DFT results

substitutional N at the O site in a-InGaZnO with In:Ga:Zn = 2:3:1, at an O site originally bonded to Ga at 1.95 Å, Ga at 2.12 Å, In at 2.13 Å, In at 2.30 Å, Fermi level at the conduction band minimum, against ½N2 and ½O2 by r²SCAN (remark: a learned potential made the glass; not checked against measurements, and a related check on crystals missed; a single hole may be bound too weakly; one site in one model) → formation energy (charge 0) 4.80 eV
non-crystalline SiO2 with 4.1 surface OH groups per square nanometer, reaction O-H* + Ru(tmm)(CO)3 → O-Ru(CO)3(tmm·H)* (Ru(tmm)(CO)3 = tricarbonyl(trimethylenemethane)ruthenium) at a full inhibitor layer of tris(dimethylamino)(methyl)silane (bound by SiMe(NMe2)3 + H* → SiC5H15N2* + C2H7N; 1.4 per nm²), less one molecule per cell,, 1.45 nm² cell, gas at 10 Pa by transition-state theory on optB88-vdW//r2SCAN+rVV10 (remark: not checked against measurements; one patch of a glass that a learned potential made; the slab has a lower form; with estimated vibrations) → Arrhenius activation energy of the reaction from the adsorbed state (250 °C) 0.91 eV, log10 of the rate constant of the reaction from the adsorbed state in s⁻¹ (250 °C) 3.5, log10 of the reverse rate constant in s⁻¹ (250 °C) -0.5, log10 of the forward rate per site in s⁻¹, ignoring the reverse reaction (250 °C) -1.5
InGaZnO4 (amorphous, low density, 5.24 g/cm³), In atom (bonded to 5 O at 2.06 to 2.24 Å), defect-free, quenched sample 7 by r²SCAN (remark: such values missed their lab check, which had only other elements; a learned potential made the glass) → quadrupole coupling C_Q of ¹¹⁵In 236 MHz, field-gradient asymmetry η 0.62
an isolated pair of neutral Li and Sc atoms, lowest electronic state found, positive if the Sc end is positive by scalar-relativistic r2SCAN → dipole moment (2.2 Å apart) -1.53 D, dipole moment (2.4 Å apart) -1.74 D
gas-phase dissociative ionization e⁻ + MoO2MeCl → Mo(O)MeCl⁺ + O + 2 e⁻ by PBE0-D3(BJ)//ωB97X-D3(BJ) (remark: not checked against measurements) → thermochemical threshold energy at 0 K 14.59 eV
an isolated pair of neutral Sn and Bi atoms, lowest electronic state found, relative to the separate atoms by scalar-relativistic Hartree-Fock (remark: not checked against measurements) → interaction energy (0.4 Å apart) 8983.9 eV, interaction energy (0.45 Å apart) 6320.3 eV, interaction energy (0.5 Å apart) 4607.0 eV, interaction energy (0.6 Å apart) 2613.1 eV, interaction energy (0.7 Å apart) 1529.5 eV, interaction energy (0.8 Å apart) 929.2 eV
initially bare GaN(10-10), after adsorbing 3.0 HF per nm², 0.99 nm² cell by r2SCAN+rVV10 (remark: from a provisional projection) → mean ICOHP of the intact back bonds to N before the modification (surface Ga bonded to 1 F of the added atoms) -6.69 eV, mean ICOHP of the intact back bonds to N after the modification (surface Ga bonded to 1 F of the added atoms) -5.57 eV
wurtzite GaN with In on 8.33% of the cation sites, stress-free, one quasi-random Ga44In4N48 cell, single domain by r²SCAN (remark: not checked against measurements) → piezoelectric constant e33 0.78 C/m², piezoelectric constant e31 -0.43 C/m², piezoelectric constant e15 -0.30 C/m², piezoelectric constant e31,f of a clamped film -0.62 C/m²
gas-phase ion-pair formation e⁻ + SiH2F(NsBu2) → SiHF(NsBu2)⁺ + H⁻ + e⁻ by ωB97M-V//ωB97X-D3(BJ) (remark: not checked against measurements) → thermochemical threshold energy at 0 K 9.29 eV
gas-phase reaction Al(CH3CH(CH3)O)(CH3)2 + cyclo[CH2SiH2CH2SiH2] → Al(CH2SiH2CH2SiH2CH3)(CH3CH(CH3)O)(CH3), second reactant: a molecular model of a carbosilane ring of two Si; surface modeled: a low-k organosilicate by transition-state theory with Eckart tunneling on r2SCAN-D4//ωB97X-D3(BJ) (remark: not checked against measurements; another of the model's groups binds in the highest saddle, which may lie too low) → log10 of the rate constant in cm³ molecule⁻¹ s⁻¹ (100 °C, high-pressure limit) -28.7, log10 of the rate constant in cm³ molecule⁻¹ s⁻¹ (200 °C, high-pressure limit) -26.1, log10 of the rate constant in cm³ molecule⁻¹ s⁻¹ (300 °C, high-pressure limit) -24.4, log10 of the rate constant in cm³ molecule⁻¹ s⁻¹ (400 °C, high-pressure limit) -23.2
one Cu atom on free-standing graphene with a divacancy whose 4 rim atoms are replaced by N and O in turn by HSE06+rVV10 on r2SCAN+rVV10 geometries (remark: the same calculation in r2SCAN+rVV10 missed its lab check) → binding energy (at its deepest site, against the free atom, positive if bound) 2.55 eV, energy relative to the free atom (at the transition state for passing through) -2.48 eV, energy relative to an adatom on the pristine sheet (at its deepest site) -2.30 eV, energy relative to an adatom on the pristine sheet (at the transition state for passing through) -2.23 eV
zinc blende Al0.67Sc0.33N with Si on 6.25% of the cation sites and compensating vacancies on 2.08% of the cation sites, stress-free, one quasi-random Al28Sc16Si3N48 cell by HSE06 on r2SCAN+rVV10 geometries (remark: not checked against measurements) → energy relative to the wurtzite phase 104.5 meV per formula unit
amorphous In-Ga-Zn-O (In:Ga:Zn = 1:4:1), O atom (bonded to 3 Ga at 1.86 to 2.02 Å), defect-free, quenched sample 1 by r²SCAN (remark: such values missed their lab check; a learned potential made the glass) → quadrupole coupling C_Q of ¹⁷O 4.75 MHz, field-gradient asymmetry η 0.37
amorphous InZnO_x (In/Zn = 1/1), O atom (bonded to 3 In and 1 Zn; to 2 In and 2 Zn without the defect; 2.53 Å from the defect) at interstitial H (charge -1; as H on metal; nearest metals Zn at 1.6 Å, In at 1.9 Å, Zn at 2.4 Å, Zn at 2.7 Å and In at 2.8 Å) by r²SCAN (remark: not checked against measurements; a learned potential made the glass; usually not the lowest form at this charge; without the cell's charged background, about 0.2 eV higher per unit of positive charge; with the core hole its sign may differ) → initial-state O 1s binding-energy shift (relative to its element's mean in the defect-free film) -0.57 eV, initial-state O 1s binding-energy shift (relative to the same atom without the defect) -0.29 eV
amorphous Ga-Zn oxide (Ga:Zn = 5:1), Ga atom (neighbours O at 1.84, 1.86, 1.86 and 1.86 Å; nearest metal Ga at 2.75 Å; 4.21 Å from the defect) at an O vacancy holding one H (charge 0; as H on metal; the missing O was bonded to 3 Ga; nearest metals Ga at 1.6 Å, Ga at 1.7 Å, Ga at 1.9 Å, Zn at 3.2 Å and Ga at 3.3 Å) by HSE06 on r2SCAN geometries (remark: a learned potential made the glass; this form is never the stable one in HSE06) → net s spin on the atom (in its PAW sphere) 0.003 electrons, net p spin on the atom (in its PAW sphere) 0.003 electrons, net d spin on the atom (in its PAW sphere) 0.000 electrons
Cu (111), bare, inhibitor layer of 2,2,6,6-tetramethyl-3,5-heptanedione (enol) (bound by Hthd → C11H19O2* + ½ H2), 1.48 nm² cell by RPBE//r2SCAN+rVV10 (remark: r2SCAN+rVV10 missed its lab check on layers' densities and losses) → reaction energy per added molecule (from 0 to 0.7 per nm²) 1.52 eV, reaction energy per added molecule (from 0.7 to 1.3 per nm²) 1.78 eV, reaction energy per added molecule (from 1.3 to 2 per nm²) 4.74 eV